Formula	Space group	Theory	Remark	Magnetic moment per atom [μB/atom]
Hf$_5$ZrN$_3$	C2/m	r2SCAN meta-GGA	-	0.00
Ho2O3	C2/m	r2SCAN meta-GGA	4f moments left out	0.00
YGaN$_2$	Pna2$_1$	r2SCAN meta-GGA	-	0.00
YMoF$_6$	R$\bar{3}$	r2SCAN+U	-	0.00
Rb$_2$TiSi$_3$O$_9$	P6$_3$/m	HSE06 hybrid DFT	-	0.00
Ti$_2$CuSi$_2$	C2/m	r2SCAN meta-GGA	-	0.00
BiSb$_7$Te$_{12}$	C2/m	r2SCAN+rVV10	-	0.00
NaSrAs	P$\bar{6}$2m	r2SCAN+rVV10	-	0.00
Cs5Bi2Sb2	C2/m	r2SCAN+rVV10	-	0.00
Mg$_3$Ag$_6$In	P2$_1$/m	r2SCAN meta-GGA	-	0.00
Föppl-structure lithium peroxide	-	HSEsol	-	0.00
KSbP$_2$Se$_6$	P2$_1$	r2SCAN+rVV10	-	0.00